{"formula": "CsLi2Sb(1 0 0)", "sg": "Pmmn, No. 59", "case": "19.1 Å thick film", "xc": "r²SCAN-L", "IP [eV]": 3.36}
{"formula": "CdZnO2", "sg": "Cmc21", "case": "(010) surface, 12.6 Å film", "xc": "HSE06 hybrid DFT", "IP [eV]": 6.07}
{"formula": "monoclinic HfO2", "sg": "P21/c", "case": "(100) surface, 15.1 Å film", "xc": "r²SCAN+SOC", "IP [eV]": 7.53}
{"formula": "ordered Cs0.6Rb0.4I(1 0 0)", "sg": "C2/m, No. 12", "case": "7.6 Å thick film", "xc": "DFT-LDA", "IP [eV]": 4.77}
{"formula": "ordered Ge0.75Si0.25(1 0 0)", "sg": "P21/m, No. 11", "case": "H-capped slab of thickness 13.7 Å", "xc": "DFT-LDA", "IP [eV]": 4.43}
{"formula": "TiMo2S3Se3", "sg": "Cm, No. 8", "case": "two-dimensional (2D) nanosheet, 1-layer", "xc": "r²SCAN+D3(BJ)", "remark": "doubtful", "IP [eV]": 6.05}
{"formula": "ordered CsCuS0.5Se0.5(0 1 0)", "sg": "Amm2, No. 38", "case": "5.4 Å thick film", "xc": "DFT (PBEsol)", "IP [eV]": 2.25}
{"formula": "ZrBr2(10-11)", "sg": "R-3, No. 148", "case": "14.5 Å thick film", "xc": "HSE06 hybrid DFT", "IP [eV]": 4.98}
{"formula": "Hg2ZnS3(0 1 0)", "sg": "Cmc21, No. 36", "case": "3.5 Å thick film", "xc": "DFT (PBEsol)", "IP [eV]": 5.55}
{"formula": "GaAl4PAs4", "sg": "Imm2", "case": "(100) surface, 4.0 Å film", "xc": "HSE06 hybrid DFT", "IP [eV]": 6.15}
{"formula": "ZrSHBr", "sg": "R3m, No. 160", "case": "two-dimensional (2D) nanosheet, 1-layer", "xc": "DFT-LDA", "remark": "doubtful", "IP [eV]": 6.83}
{"formula": "HfSTe", "sg": "P3m1, No. 156", "case": "two-dimensional (2D) nanosheet, 2L", "xc": "HSE12s", "IP [eV]": 5.00}
{"formula": "In3AlN2As2", "sg": "Cm", "case": "(010) surface, 3.6 Å film", "xc": "HSE06 hybrid DFT", "IP [eV]": 5.79}
{"formula": "NbVO5(0 1 0)", "sg": "P21/m, No. 11", "case": "7.4 Å thick film", "xc": "r2SCAN meta-GGA", "IP [eV]": 7.15}
{"formula": "Ba3ZnN2O(1 1 0)", "sg": "P4/mmm, No. 123", "case": "8.6 Å thick film", "xc": "r²SCAN+SOC", "IP [eV]": 2.41}
{"formula": "rock-salt NaH(0 0 1)", "case": "9.6 Å thick film", "xc": "r²SCAN+D3(BJ)", "IP [eV]": 4.41}
{"formula": "ordered In0.8Ga0.2P0.2As0.8(0 1 0)", "sg": "Cm, No. 8", "case": "8.4 Å thick film", "xc": "r2SCAN meta-GGA", "IP [eV]": 5.22}
{"formula": "TlSbF6", "sg": "C2/m", "case": "(100) surface, 15.3 Å film", "xc": "DFT-LDA", "IP [eV]": 8.94}
{"formula": "NiAs-type BaO", "sg": "P63/mmc", "case": "(11-20) surface, 3.7 Å film", "xc": "HSE06 hybrid DFT", "IP [eV]": 2.65, "experimental value": "BaO (Fm-3m): ionisation energy = 5 eV (photoemission threshold)"}
{"formula": "ThTlTe2Br", "sg": "P21/m", "case": "(001) surface, 9.1 Å film", "xc": "HSE06 hybrid DFT", "IP [eV]": 6.28}
{"formula": "ordered Si0.5Ge0.25Sn0.25(1 0 0)", "sg": "Ama2, No. 40", "case": "H-capped slab of thickness 12.1 Å", "xc": "r2SCAN meta-GGA", "IP [eV]": 4.53}
{"formula": "Ga4AlAs5", "sg": "I-4", "case": "(100) surface, 18.0 Å film", "xc": "DFT (PBEsol)", "IP [eV]": 4.49}
{"formula": "InSb3STe5", "sg": "Cm, No. 8", "case": "two-dimensional (2D) nanosheet, 1-layer", "xc": "rVV10", "remark": "doubtful", "IP [eV]": 5.26}
{"formula": "KIn2ClBr2(1 1 0)", "sg": "I4/mmm, No. 139", "case": "6.4 Å thick film", "xc": "r2SCAN meta-GGA", "IP [eV]": 5.14}